Compound & Symmetry & Method & Remark & Result \\
\hline
Y2TiIr2 & C2/c & r²SCAN & - & EFG tensor eigenvalue V$_{zz}$ for Y 5.76 ×10²¹ V/m²; EFG asymmetry (Y) 0.94; EFG tensor eigenvalue V$_{zz}$ for Ti -5.30 ×10²¹ V/m²; EFG asymmetry (Ti) 0.50; modulus of the titanium nuclear quadrupole coupling e²Qq/h 31.7 MHz; highest ν$_{NQR}$(Ti) 6.61 MHz \\
BaCuGe$_2$ & Cmcm, orthorhombic & r²SCAN & - & bulk elastic modulus 60 GPa \\
Tm$_3$Fe$_4$Ge$_4$ & Immm, orthorhombic & r²SCAN & - & formation enthalpy -0.5 eV/atom \\
YPtGa$_6$ & P4/mmm, tetragonal & r²SCAN & - & Im ε$_{inter}$ at ħω = 0.5 eV 76; Im ε$_{inter}$ at ħω = 0.75 eV 44; Im ε$_{inter}$ at ħω = 1 eV 36; Im ε$_{inter}$ at ħω = 1.25 eV 35; Im ε$_{inter}$ at ħω = 1.5 eV 32; Im ε$_{inter}$ at ħω = 2 eV 26 \\
Co$_2$Sc$_2$O$_7$ & I4$_1$/a, tetragonal & r²SCAN+U & - & energy separation to the next valence band of the same spin 0.00 eV \\
LaMnZr$_2$N$_4$ & Cmcm, orthorhombic & r²SCAN & - & formation enthalpy -1.6 eV/atom \\
CsIBr$_4$ & C2/c, monoclinic & r²SCAN+rVV10 & - & effective mass of holes at 2° to the ab-plane normal 1.5 m_e; m$_h$* (2° from a) 7.2 m_e; m$_h$* along b 14 m_e \\
YVF6 & Fm-3m & r²SCAN+U & - & computed E$_{gap}$ 1.7 eV \\
La2RhGa2 & C2/m & r²SCAN & - & mean Bader atomic volume of lanthanum 24.7 Å³; mean Bader atomic volume of rhodium 23.1 Å³; mean Bader atomic volume of gallium 22.4 Å³ \\
TlCuRhCl$_6$ & C2, monoclinic & r²SCAN+rVV10 & - & d$_{NN}$(Cu–Cl) 2.28 angstrom; d$_{NN}$(Rh–Cl) 2.32 angstrom; d$_{NN}$(Tl–Cl) 3.09 angstrom \\
Sc$_3$SiN$_2$ & P6$_3$/mmc, hexagonal & r²SCAN & - & computed E$_{gap}$ 0.0 eV \\
ScAm(BO$_3$)$_2$ & R$\bar{3}$, rhombohedral & r²SCAN & - & energy above the ground-state hull 23 meV/atom; energy of cohesion 6.71 eV/atom; mass density 5.87 g/cm^3; spin-orbit-corrected formation energy per atom -3.142 eV/atom \\
VRh$_2$ & Pnma, orthorhombic & r²SCAN & - & absorption cross section per unit volume of a small sphere in water from 400 to 700 nm 6.4 μm²/μm³; absorption cross section per unit volume of a small sphere in water from 700 to 1350 nm 2.5 μm²/μm³ \\
Sc$_2$Ru$_5$B$_2$Sb & P4/mbm, tetragonal & r²SCAN & - & density of states at the Fermi level 0.53 per eV per atom \\
CsSrNpCl$_6$ & P$\bar{3}$1c, trigonal & HSE & - & computed E$_{gap}$ 3.8 eV \\
Sn4TeSeS2 & P2/m & r²SCAN+rVV10 & - & modulus of rigidity (G) 31.1 GPa; E-modulus 78.5 GPa; Poisson's ratio σ 0.26; mass density 5.82 g/cm^3; incompressibility K 55.0 GPa; A$_U$ 2.2 \\
CaAu2Zn3 & C2/m & r²SCAN & - & Au 5d PDOS per atom integrated over occupied states 9.8; centroid of the occupied Au 5d PDOS (E$_F$ = 0) -5.04 eV; Zn 3d PDOS per atom integrated over occupied states 10; centroid of the occupied Zn 3d PDOS (E$_F$ = 0) -7.66 eV \\
Ce$_5$YS$_6$ & C2/m, monoclinic & r²SCAN & - & d$_{NN}$(Y–S) 2.80 angstrom; d$_{NN}$(Ce–S) 2.88 angstrom \\
Pd$_2$CuAu & Fm$\bar{3}$m, cubic & r²SCAN & - & computed E$_{gap}$ 0.0 eV \\
YAgSi & Pnma & r²SCAN & - & ω$_p$ 1.46 eV; √⟨v_F²⟩ 3.69 ×10⁵ m/s; figure of merit ρ$_{0λ}$ 90.7 ×10⁻¹⁶ Ω m²; lowest plasma frequency ω$_p$ 0.88 eV; largest principal plasma frequency 1.88 eV; product of resistivity and electron mean free path along the most favourable axis 56.3 ×10⁻¹⁶ Ω m² \\
nickel(II) perchlorate (Ni(ClO$_4$)$_2$) & R$\bar{3}$, rhombohedral & r²SCAN+rVV10 shifted to the HSE06 gap & - & static refractive index n(0) 1.65; electronic contribution to the dielectric constant 2.74; refractive index at 589 nm 1.67; long-wavelength Δn 0.013; birefringence at 589 nm 0.014; Abbe coefficient 67 \\
YRh3Sn2 & P6/mmm & r²SCAN & - & spectral width of the indefinite-permittivity range 0.00 eV; interband ε$_2$ averaged over 800–2500 nm 31 \\
YMnB4 & Pbam & r²SCAN & - & slope of ln(magnetic moment) vs. ln(volume) 2.49; incompressibility K 185 GPa \\
CoSbAs & P2$_1$/c, monoclinic & r²SCAN & - & computed E$_g$^dir (with SOC) 0.56 eV \\
MgHgSe2 & P3m1 & r²SCAN+rVV10 & - & Pugh ratio (K/G) 3.69; longitudinal wave speed c$_L$ 3.48 km s⁻¹; speed of sound (transverse waves) 1.55 km s⁻¹; v$_m$ 1.75 km s⁻¹; T$_D$ 173 K; κ$_{min}$ 0.40 W/m-K \\
Ru2WGa & P4/mmm & r²SCAN & - & formation enthalpy -0.2 eV/atom \\
Y$_3$InN & Pm$\bar{3}$m, cubic & r²SCAN & - & Fermi-level DOS projected onto Y 4d orbitals (per eV per Y atom) 0.62; Fermi-level DOS projected onto In 5s orbitals (per eV per In atom) 0.00; Fermi-level DOS projected onto In 5p orbitals (per eV per In atom) 0.010; Fermi-level DOS projected onto N 2p orbitals (per eV per N atom) 0.030 \\
La$_4$Co$_3$Ga$_{16}$ & P4/mmm, tetragonal & r²SCAN & - & Ga 4s PDOS per atom integrated over occupied states 1.1; centroid of the occupied Ga 4s PDOS (E$_F$ = 0) -6.08 eV; Ga 4p PDOS per atom integrated over occupied states 2.0; centroid of the occupied Ga 4p PDOS (E$_F$ = 0) -3.14 eV \\
ZrMoGa & Imma, orthorhombic & r²SCAN & - & L* 80; a* coordinate in CIELAB color space 2; yellowness (b*) 1; C* value in CIELAB color space 2 \\
Cu$_2$Ag$_2$AuZn$_2$ & C2/m, monoclinic & r²SCAN & metallic, and in good metals electrons carry most of the heat & Pugh ratio (K/G) 3.70; longitudinal wave speed c$_L$ 3.95 km s⁻¹; speed of sound (transverse waves) 1.76 km s⁻¹; v$_m$ 1.99 km s⁻¹; T$_D$ 241 K; κ$_{min}$ 0.69 W/m-K \\
SrZn$_2$InGe & I4mm, tetragonal & r²SCAN & - & Zn 3d PDOS per atom integrated over occupied states 10; centroid of the occupied Zn 3d PDOS (E$_F$ = 0) -7.72 eV; In 5s PDOS per atom integrated over occupied states 1.5; centroid of the occupied In 5s PDOS (E$_F$ = 0) -6.06 eV; In 5p PDOS per atom integrated over occupied states 3.1; centroid of the occupied In 5p PDOS (E$_F$ = 0) -2.65 eV \\
Ti$_2$BiS & R$\bar{3}$m, rhombohedral & r²SCAN & - & ω$_p$ 3.54 eV; √⟨v_F²⟩ 3.37 ×10⁵ m/s; figure of merit ρ$_{0λ}$ 14.5 ×10⁻¹⁶ Ω m²; lowest plasma frequency ω$_p$ 2.70 eV; largest principal plasma frequency 3.89 eV; product of resistivity and electron mean free path along the most favourable axis 12.4 ×10⁻¹⁶ Ω m² \\